First-principles data

With r2SCAN, we obtain for a Ga atom (neighbours O at 1.81, 1.85 and 1.86 Å; H at 1.58 Å; nearest metal Ga at 2.98 Å; 1.58 Å from the defect) at an O vacancy holding one H (charge -1; as H on metal; the missing O was bonded to 2 In and 1 Ga; nearest metals Ga at 1.7 Å, In at 2.3 Å, In at 2.4 Å, Ga at 3.1 Å and In at 3.2 Å) in amorphous In-Ga-O with In:Ga = 1:1 (remark: such values missed their lab check; a learned potential made the glass; metals trap two of the electrons, and in HSE06 such forms are almost never as stable as charge +1) a ⁷¹Ga quadrupolar coupling constant C_Q of -9.1 MHz and a ηQ of 0.42.
Calculations on Al(acac)I2* → Al(acac)I* + I* on the Al/Ni-terminated NiAl(110) surface (acac: acetylacetonate) with RPBE//rev-vdW-DF2 yield a TS energy vs. gas-phase reactant of 1.58 eV.